Task: estimate the r2SCAN meta-GGA result for the Zr-F pair (Zr_In–F_i) in bixbyite In2O3 (q = 0, 6-fold coordinated In site, host In–O bond lengths 2.13–2.23 Å).
Answer: q_Bader(O) averaged over 2 atoms 2.0 Å from the defect center -1.29 e, net Bader charge of one oxygen atom located 2.1 Å from the centre of the defect -1.31 e, net Bader charge of one oxygen atom located 2.5 Å from the centre of the defect -1.33 e, q_Bader(In) averaged over 2 atoms 2.9 Å from the defect center 1.98 e, net Bader charge of one oxygen atom located 3.0 Å from the centre of the defect -1.32 e and net Bader charge of one indium atom located 3.1 Å from the centre of the defect 1.96 e

Task: estimate the r2SCAN meta-GGA result for the F-Ga pair (F_O–Ga_Zr) in monoclinic ZrO2 (q = 0, 3-fold coordinated O site, host O–Zr bond lengths 2.05–2.16 Å).
Answer: Bader charge of one O atom 3.3 Å from the defect center (lower value of the 2 types at that distance) -1.36 e, Bader charge on a single O atom at 3.3 Å from the defect centre, the higher of 2 distinct values there -1.30 e, net Bader charge of one oxygen atom located 3.6 Å from the centre of the defect -1.36 e, average Bader charge of 2 O atoms 3.7 Å from the defect center (lower-valued of 2 types at that distance) -1.33 e, Bader charge on a single O atom at 3.7 Å from the defect centre, the higher of 2 distinct values there -1.30 e and net Bader charge of one zirconium atom located 3.8 Å from the centre of the defect 2.67 e

Task: estimate the r2SCAN meta-GGA result for the As-Si pair (As_Ge–Si_Ge) in rutile GeO2 (charge +1, atom: O with 1 As at 1.84 Å, 1 Ge at 1.92 Å and 1 Si at 1.93 Å, 1.8 Å from the defect).
Answer: O Bader charge q (ground state) -1.30 e and change in O Bader charge relative to the perfect crystal -0.01 e

Task: estimate the r²SCAN on r²SCAN+rVV10 geometries result for a surface O atom (bonded to 3 Hf; 3.9 Å below the adsorbate-free surface's top heavy atom) beside reacted WCl6 (split into Cl5W (on Hf and O) and Cl (on Hf)) on amorphous HfO2 surface at a coverage of 6.7 OH per nm² (adsorbate coverage of 0.84 per nm²) (remark: one small patch, and a learned potential made the glass; other products may be lower).
Answer: ground-state q_Bader(O) -1.28 e and final-state Bader charge of O, including the core-hole charge -0.78 e

Q: What does r2SCAN meta-GGA give for the Hf-H pair (Hf_Al–H_i) in rhombohedral perovskite LaAlO3 (in the q = 0 charge state)?
A: The q_Bader(O) averaged over 2 atoms 1.8 Å from the defect center is -1.42 e, the net Bader charge of one oxygen atom located 2.2 Å from the centre of the defect is -1.45 e, the net Bader charge of one oxygen atom located 2.3 Å from the centre of the defect is -1.45 e, the q_Bader(La) averaged over 2 atoms 2.6 Å from the defect center is 2.09 e, the q_Bader(O) averaged over 2 atoms 2.9 Å from the defect center is -1.46 e and the q_Bader(Al) averaged over 2 atoms 3.2 Å from the defect center is 2.52 e.

Task: estimate the r2SCAN meta-GGA result for Ge on La's site next to Si on La's site in hexagonal La2O3 in P-3m1 (charge 0, atom: O with 1 Si at 1.64 Å and 3 La at 2.53 to 3.26 Å, 1.6 Å from the defect).
Answer: O Bader charge q (ground state) -1.56 e and change in O Bader charge relative to the perfect crystal -0.19 e